Relaxed structures from a DFT study of the reaction SiH3CH3* → CH3* + SiH3* on Ni/Si-terminated NiSi(111) precovered with 1.9 (Cp) per nm²

They can include metastable forms and reference structures, such as a clean host or a free molecule. Learned potentials proposed many of the starting structures, and made any amorphous part.

A slab (C15H15Ni56Si64), relaxed in rev-vdW-DF2 with the first 68 atoms held:
150
Lattice="12.7812 0 0 -2.3901 12.0786 0 0 0 25" pbc="T T F"
Si 12.391 1.375 6
Si 5.402 4.395 6
Si 11.195 7.415 6
Si 4.207 10.434 6
Ni 7.761 0.351 6.214
Ni 0.773 3.371 6.214
Ni 6.566 6.391 6.214
Ni -0.422 9.41 6.214
Si 2.795 2.331 6.349
Si 8.588 5.351 6.349
Si 1.6 8.37 6.349
Si 7.393 11.39 6.349
Si 8.068 2.721 6.425
Si 1.08 5.741 6.425
Si 6.873 8.76 6.425
Si -0.115 11.78 6.425
Ni 10.09 1.681 6.56
Ni 3.102 4.701 6.56
Ni 8.895 7.721 6.56
Ni 1.907 10.74 6.56
Si 5.46 0.657 6.774
Si 11.253 3.677 6.774
Si 4.265 6.697 6.774
Si 10.058 9.716 6.774
Ni 4.741 2.824 7.511
Ni 10.534 5.844 7.511
Ni 3.546 8.863 7.511
Ni 9.339 11.883 7.511
Ni 1.213 1.257 7.78
Ni 7.007 4.277 7.78
Ni 0.018 7.296 7.78
Ni 5.811 10.316 7.78
Si 7.483 0.404 8.517
Si 0.494 3.424 8.517
Si 6.288 6.443 8.517
Si -0.701 9.463 8.517
Ni 8.646 2.4 8.731
Ni 1.658 5.42 8.731
Ni 7.451 8.439 8.731
Ni 0.463 11.459 8.731
Si 10.668 1.36 8.866
Si 3.16 1.75 8.942
Si 3.68 4.379 8.866
Si 8.953 4.77 8.942
Si 9.473 7.399 8.866
Si 1.965 7.789 8.942
Si 2.485 10.419 8.866
Si 7.758 10.809 8.942
Ni 5.182 0.71 9.077
Ni 10.975 3.73 9.077
Ni 3.987 6.749 9.077
Ni 9.78 9.769 9.077
Si 6.345 2.706 9.291
Si -0.643 5.725 9.291
Si 5.15 8.745 9.291
Si -1.838 11.765 9.291
Ni -0.167 1.853 10.028
Ni 5.627 4.873 10.028
Ni -1.362 7.892 10.028
Ni 4.432 10.912 10.028
Ni 9.087 0.286 10.296
Ni 2.099 3.305 10.296
Ni 7.892 6.325 10.296
Ni 0.903 9.345 10.296
Si 8.368 2.453 11.033
Si 1.38 5.472 11.033
Si 7.173 8.492 11.033
Si 0.185 11.512 11.033
Ni 2.535 7.487 11.25
Ni 8.335 10.488 11.229
Ni 3.75 1.452 11.269
Ni 9.526 4.472 11.264
Si 5.772 0.37 11.403
Si 11.511 3.374 11.421
Si 4.039 3.821 11.409
Si 4.551 6.44 11.389
Si 9.854 6.803 11.412
Si 10.352 9.445 11.377
Si 11.032 0.749 11.483
Si 2.868 9.824 11.494
Ni 6.052 2.73 11.552
Ni -0.907 5.731 11.564
Ni 4.897 8.782 11.602
Ni -2.098 11.783 11.567
Si 1.467 1.709 11.729
Si 7.256 4.718 11.847
Si 0.265 7.762 11.816
Si 6.047 10.799 11.776
Ni 7.704 0.889 12.54
Ni 0.638 3.896 12.594
Ni 6.46 6.908 12.611
Ni -0.533 9.948 12.615
Ni 2.92 5.356 12.797
Ni 8.737 8.35 12.763
Ni 1.787 11.435 12.802
Ni 9.943 2.289 12.855
Ni 4.485 3.411 13.597
Ni 10.404 6.404 13.609
Si 2.251 7.453 13.639
Si 8.018 10.376 13.635
Ni 11.621 0.335 13.701
Si 3.358 1.367 13.653
Si 9.223 4.369 13.66
Ni 3.452 9.492 13.734
Ni 1.07 1.66 13.88
Si 6.449 2.331 13.904
Si 4.843 5.728 13.917
Si 10.617 8.76 13.93
Si 11.83 2.673 14.047
Si -0.2 5.544 13.987
Ni -0.084 7.773 14.036
Ni 5.691 10.786 13.961
Si 3.723 11.896 14.027
Ni 6.876 4.598 14.09
Si 5.651 8.563 14.095
Si -1.399 11.534 14.081
Si 9.396 0.523 14.235
Si 2.288 3.668 14.227
Si 8.191 6.662 14.178
Si 1.211 9.769 14.199
C 0.11 4.704 15.721
C 5.031 6.351 15.734
C 11.966 3.463 15.833
C 5.995 7.57 15.759
C 10.822 9.379 15.753
C -1.016 10.617 15.773
C 7.428 6.961 15.911
C 0.431 10.047 15.931
C 1.546 4.142 15.961
H 10.967 3.693 16.236
C 5.866 5.18 16.186
C -1.087 8.223 16.17
C 7.193 5.515 16.277
H 4.087 6.504 16.278
C 0.231 8.592 16.267
H 9.889 9.503 16.321
H 11.29 7.249 16.446
H 5.441 4.221 16.481
H 2.205 4.86 16.476
H -0.128 5.433 16.519
C -0.003 2.492 16.64
H 8.069 7.515 16.613
H 1.034 7.951 16.636
H 5.776 8.237 16.611
H 1.06 10.607 16.639
H -1.254 11.292 16.612
C 1.29 2.868 16.717
H 7.977 4.863 16.663
H 12.365 1.562 17.035
H 2.085 2.291 17.193
